Computed values

[PBEsol] tetragonal ThSiSe (I4/mmm), substitutional Ni on the Si site (Ni_Si), 1 in 10 (remark: doubtful): substitution energy = 0.92 eV
[PBEsol] tetragonal cadmium indate (I4₁/amd), substitutional Be on the In site (Be_In), 1 in 8: total spin magnetic moment of the cell = 1 μB, largest local magnetic moment (spin contribution) = 0.251 μB
[HSE06] ScAuIn, (112̄0)-cut slab, about 9 Å thick, with Ga for the outermost In: N(E) within ~0.2 eV of EF = 0.666 states/eV per atom
[LDA] monoclinic VMo₂ (C2/m): computed band gap = 0.00 eV
[LDA] monoclinic MoGe₂O₆ (001) surface (C2/c), 10.6 Å film (remark: doubtful: it includes the strain energy of another functional's geometry): surface energy = 0.57 J/m2
[HSE12s] orthorhombic Ge₃Si (010) surface (Pmm2), 13.0 Å film, hydrogen-capped: ionization energy = 4.58 eV
[HSE06] LaAuS2 (Pmma), neutral S interstitial, 32-atom cell, from the pure elements (remark: doubtful: it includes the strain energy of another functional's geometry): energy of formation = 0.74 eV
[r2SCAN] rhombohedral Tl₂Cr₂PbO₈ (R3̄m), neutral O vacancy (V_O) (site 1 of 2), 26-atom cell: total spin magnetic moment of the cell = 2 μB